First-principles data

compound & space group & functional & result \\
\hline
CoTeSe & P213 & DFT-r2SCAN & magnetization 0.20 T; spin polarisation P(E$_F$) 94 % \\
Ag$_2$AuGa & Pnma & DFT-r2SCAN & DOS at E$_F$ 0.23 per eV per atom \\
K$_2$EuBr$_4$ & Pbam & r2SCAN+rVV10 & effective mass of electrons along the crystallographic c axis 0.33 m0; electron effective mass along a 0.47 m0; electron m* (∥ b) 0.49 m0 \\
Cu$_4$Ag & Pmmn & DFT-r2SCAN & Im ε$_{inter}$ at ħω = 0.5 eV 30; Im ε$_{inter}$ at ħω = 0.75 eV 16; Im ε$_{inter}$ at ħω = 1 eV 5.3; Im ε$_{inter}$ at ħω = 1.25 eV 2.2; Im ε$_{inter}$ at ħω = 1.5 eV 1.6; Im ε$_{inter}$ at ħω = 2 eV 6.4 \\
Cs$_2$KScAt$_6$ & Fm-3m & r2SCAN with spin–orbit coupling & valence-band spin splitting Δ$_v$ 0.00 meV; valence-band spin-splitting coefficient α 0.00 eV Å; spin splitting of the conduction band 0.00 meV; coefficient α of the linear-in-k spin splitting in the conduction band 0.00 eV Å \\
V$_4$AuGeN$_2$ & P-6m2 & DFT-r2SCAN & L* 81; colour parameter a* 0.00; CIELAB b* 8; CIELAB chroma C* 8 \\
H$_{2}$STh & Pmmn & DFT-r2SCAN & nearest-neighbour spacing d(H–H) 2.23 Å; nearest-neighbour Th–H distance 2.31 Å; nearest-neighbour H–S distance 2.84 Å \\
BaGd$_2$CoO$_5$ & Immm & r2SCAN+U & modulus of rigidity (G) 65.2 GPa; modulus of elasticity 169 GPa; Poisson's ratio (μ) 0.30; mass per unit volume 7.65 g/cm³; K 137 GPa; universal anisotropy factor A$_U$ 0.76 \\